With HSE06 hybrid DFT, we obtain for BaYAgSSe2 (Cmcm, no. 63) a calculated E_gap of 2.24 eV.

Calculations on CdZn4Se3Te2 (Imm2, no. 44) with DD-r2SCANH yield a calculated E_gap of 2.06 eV.

Calculations on SnInPSe (P3m1, no. 156) with PET-OMAD-S+D3(BJ) (machine-learned potential) yield a lowest optical-branch frequency at the BZ center (negative for an imaginary mode) of 44.91 1/cm.

Calculations on Hf3SnS8 (P2, no. 3) with SOGGA11 yield a calculated Eg (direct) of 0.914 eV.

Calculations on Ba2AlIn3O8 (P3, no. 143) with TASK yield a hole conductivity effective mass (directional harmonic mean) of 1.126 m₀.

With PBEsol+D3(BJ), we obtain for Li2O (Fm-3m, no. 225) (+4.5% uniaxial deformation along [001], cell otherwise fixed) a ΔE vs. the undeformed cell of 10.32 meV atom⁻¹ and a uniaxial stress (+ tensile, − compressive) of 9.162 GPa.

With DFT (PBEsol), we obtain for Ba3Lu4O9 (R32) (-1% biaxial strain in the (0001) plane) (remark: without LO-TO splitting) an ω_max(Γ) of 691 1/cm.

Calculations on LaZrNi2 (Amm2, no. 38) with DFT (PBEsol) yield an electronic density of states near the Fermi level (within about 0.2 eV) of 0.829 states/eV per atom, a Fermi-surface average of vF of 3.186 10⁵ m/s, a Voigt–Reuss–Hill shear modulus of 26.72 GPa, a VRH Young's modulus of 72.62 GPa, a polarization-averaged intraband plasma energy of 3.915 eV and a ⟨ρλ⟩ (orientational average) of 12.18 10⁻¹⁶ Ω m².

With HSE06 hybrid DFT, we obtain for BaSrHf3O8 (Cm) (remark: without LO-TO splitting) an ω_max(Γ) of 667 1/cm.

With MACE-MPA-0 (machine-learned potential), we obtain for TaNiSi (F-43m, no. 216) (under biaxial strain of +1% in the (001) plane) a ΔE vs. the undeformed cell of 3.060 meV atom⁻¹ and a mean in-plane stress σ∥ (positive = tensile) of 3.242 GPa.

With r2SCAN meta-GGA, we obtain for Ti3InN (Pm-3m, no. 221) a volume per atom of 14.7 Å3/atom.

With HSE06 hybrid DFT, we obtain for Si2CGe (I-42d, no. 122) a calculated E_gap of 1.16 eV.